Calculated properties

- PrCuOSe (space group P4/nmm, #129): PBE E_f -1.88 eV/atom